zinc manganese molybdenum oxide (ZnMn2MoO6) (R3) / r²SCAN+U+rVV10 / net moment 0.00 μB per atom
copper chromium fluoride (Cu2Cr3F21) (P-1) / r²SCAN+U+rVV10 (remark: the magnetic order is undecided) / net moment 0.04 μB per atom
CuSn3As5 (C2/c) / r²SCAN+rVV10 / net moment 0.00 μB per atom
molybdenum gallium arsenide (MoGa2As4) (P-6m2) / DFT (LDA) / net moment 0.00 μB per atom
LuYCo2C2 (P-4m2) / DFT (r2SCAN) / net moment 0.00 μB per atom
TmFePt4 (F-43m) / DFT (r2SCAN) (remark: 4f moments left out) / net moment 0.00 μB per atom
rhenium ruthenium zinc phosphide (Re2RuZn2P3) (P21/m) / r²SCAN+rVV10 / net moment 0.00 μB per atom
lead nickel hafnium oxide (PbNi2HfO6) (R3) / r²SCAN+U / net moment 0.00 μB per atom
dimolybdenum trioxide (Mo2O3) (Immm) / r²SCAN+U / net moment 0.00 μB per atom
Cu2ReCl6 (P-3) / r²SCAN+rVV10 / net moment 0.00 μB per atom
Au5Ge2As3 (P21) / r²SCAN+rVV10 / net moment 0.00 μB per atom
nickel rhodium antimonide (NiRh2Sb3) (P21/m) / r²SCAN+rVV10 / net moment 0.00 μB per atom
lanthanum manganese rhodium oxide (LaMnRhO4) (P3) / r²SCAN+U (remark: the magnetic order is undecided) / net moment 0.08 μB per atom
gold indium molybdenum sulfide (AuInMoS4) (Pca21) / r²SCAN+rVV10 / net moment 0.00 μB per atom
aluminum iridium oxide (AlIrO3) (P63/mmc) / DFT (r2SCAN) / net moment 0.00 μB per atom
TaMn2Fe6 (R-3) / DFT (r2SCAN) / net moment 2.33 μB per atom
scandium gallium hafnium oxide (ScGaHfO5) (P-1) / DFT (r2SCAN) / net moment 0.00 μB per atom
intermetallic Sc8FeRu3Cd4 (Pm-3m) / DFT (r2SCAN) / net moment 0.00 μB per atom
LaMgNiN3 (P21/m) / DFT (r2SCAN) (remark: the magnetic order is undecided) / net moment 0.17 μB per atom
TeS2 (P21212) / r²SCAN+rVV10 / net moment 0.00 μB per atom
strontium yttrium selenide (Sr2Y2Se5) (P-1) / DFT (r2SCAN) / net moment 0.00 μB per atom
yttrium tantalum nitride (YTaN) (P4/nmm) / DFT (r2SCAN) / net moment 0.00 μB per atom
tungsten ruthenium boride (WRu3B) (Pm-3m) / DFT (r2SCAN) / net moment 0.00 μB per atom
aluminum titanium sulfide (AlTiS3) (P-1) / r²SCAN+rVV10 (remark: the magnetic order is undecided) / net moment 0.00 μB per atom